Computed values

formula & space group & case & functional & remark & result \\
\hline
tetragonal strontium copper oxide SrCu2O4 & I4_1/a & under +3.6% shear between [110] and [001] & PBEsol & - & elastic strain energy 2.243 meV atom⁻¹; shearing stress 1.664 GPa \\
orthorhombic BaIr2In5 intermetallic & Immm & - & PBEsol & - & volume per atom 23 A^3/atom \\
triclinic C18H10Te4 & P-1 & - & SevenNet-0+D3(BJ) (machine-learned potential) & - & volume per atom 14 A^3/atom \\
rhombohedral lanthanum nickel oxide LaNiO2 & R-3m & constrained to the GdNiO2 lattice & PBEsol+SOC & doubtful & density of electronic states g(E) within roughly 0.2 eV on either side of the Fermi level 1.153 states/eV per atom \\
monoclinic Sr2ZnPBi & P2_1/m & - & LDA & - & volume per atom 29 A^3/atom \\
cubic Ge3Cl8 & F-43c & 4 GPa & r2SCAN+D3(BJ) & - & directionally averaged hole effective mass (harmonic mean) 4.231 m0 \\
triclinic C10H10Cl2CdN6O2 & P-1 & 3 GPa & r2SCAN+D3(BJ) & - & lowest q = 0 optical phonon frequency ν_opt (minus sign if imaginary) 30.30 cm⁻¹ \\
cubic lutetium silicide Lu3Si & Pm-3m & - & mBEEF & - & density of electronic states g(E) within roughly 0.4 eV on either side of the Fermi level 0.959 states/eV per atom \\
tetragonal FeCu12In3 intermetallic & P4/mmm & +4.5% axial strain along [100] at fixed cross-section & r2SCAN & - & density of electronic states g(E) within roughly 0.4 eV on either side of the Fermi level 0.377 states/eV per atom; spin polarization near the Fermi level -24.67 %; maximum local spin moment 3.115 μB; elastic strain energy 11.70 meV atom⁻¹; uniaxial stress (+ tensile, − compressive) 6.196 GPa \\
Ba2CdH6 & I4/mmm & - & SCAN+rVV10 & doubtful & directionally averaged hole effective mass (harmonic mean) 0.460 m0 \\
Ce2Ni4InSi3 & P-4m2 & - & PBEsol & - & volume per atom 16 A^3/atom \\
orthorhombic Mo2RhPt intermetallic & Cmmm & - & r2SCAN & - & cell length a 5.432 Å; cell parameter along the b axis 8.060 Å; c lattice constant 2.715 Å; ρ 13.69 g/cm^3; average nearest-neighbour interatomic distance 2.715 Å; d_min(Pt–first shell) 2.715 Å \\
triclinic Sc10CoRu intermetallic & P-1 & - & HSE06 & - & calculated band gap 0.0 eV \\
orthorhombic CoNi4Pd3 intermetallic & Cmmm & - & PBEsol & - & density of electronic states g(E) within roughly 0.2 eV on either side of the Fermi level 1.325 states/eV per atom; spin polarization near the Fermi level -72.09 %; maximum local spin moment 1.925 μB \\
YIrP & P-6m2 & - & WC & - & calculated band gap 0.0 eV \\
monoclinic V9Ir intermetallic & C2/m & - & PBEsol & - & density of electronic states g(E) within roughly 0.2 eV on either side of the Fermi level 1.155 states/eV per atom \\
tetragonal cesium thallium niobium selenide CsTl2NbSe4 & I-42m & - & PBEsol & - & directionally averaged hole effective mass (harmonic mean) 0.530 m0 \\
tetragonal Fe5RhPt2 intermetallic & I4/mmm & +2% equibiaxial strain in (001), other strain components zero & r2SCAN & - & density of electronic states g(E) within roughly 0.2 eV on either side of the Fermi level 0.839 states/eV per atom; spin polarization near the Fermi level -67.32 %; maximum local spin moment 3.123 μB \\
monoclinic VAg2PO6 & C2/m & (100) plane strained biaxially by -1% & HLE17 & - & directionally averaged hole effective mass (harmonic mean) 3.517 m0 \\
tetragonal cerium manganese ruthenium silicide Ce2MnRuSi2 & P-4m2 & - & r2SCAN & - & calculated band gap 0.0 eV \\
Zr2N2Te & Immm & - & SCAN & doubtful: it includes the strain energy of another functional's geometry & energy per atom referenced to the P63/mmc structure 24.74 meV atom⁻¹ \\
orthorhombic ZnGaSnBi3 intermetallic & Imm2 & under +6.75% shear between [001] and [100] & HSEsol & - & calculated band gap 0.0 eV \\
rhombohedral scandium indium telluride Sc2InTe & R-3m & - & PBEsol+SOC & doubtful: it includes the strain energy of another functional's geometry & formation energy per atom -0.7 eV atom⁻¹ \\
monoclinic ordered Al0.25Ga0.75SnS & Pm & 4.5 GPa & LDA & - & calculated band gap 0.0 eV \\
rhombohedral gold indium selenide AuInSe2 & R-3m & - & PBEsol & - & formation energy per atom -0.2 eV atom⁻¹ \\
tetragonal MgTaAg6 intermetallic & P4/mmm & - & SevenNet-0 (machine-learned potential) & - & lowest q = 0 optical phonon frequency ν_opt (minus sign if imaginary) 72.93 cm⁻¹ \\
Sn3Pb4SeTe6 & C2/m & - & r2SCAN & - & ρ 7.279 g/cm^3; average nearest-neighbour interatomic distance 3.143 Å; cell length a 14.35 Å; cell parameter along the b axis 6.434 Å; c lattice constant 10.13 Å; cell angle beta (conventional cell) 98.23 degrees \\
tetragonal potassium manganese chloride K3MnCl5 & I4/mcm & (101)-layered antiferromagnetic order & LDA & - & maximum local spin moment 4.165 μB \\
tetragonal MoPt2Cu intermetallic & I4/mmm & - & EAM (force field) & - & lowest q = 0 optical phonon frequency ν_opt (minus sign if imaginary) 102.3 cm⁻¹ \\
cubic TaIrCuIn intermetallic & F-43m & - & optPBE-vdW & - & formation energy per atom -0.2 eV atom⁻¹ \\
SiP2O6F2 & P-3 & +1.5% biaxial strain in the (0001) plane, other dimensions held & rev-vdW-DF2 & - & calculated lowest direct band-gap energy E_dir 6.213 eV \\
trigonal ordered Cd0.75Zn0.25S0.25Se0.75 & P3m1 & +0.75% uniaxial deformation along [1-100] & HSE06 & - & calculated band gap 1.6 eV \\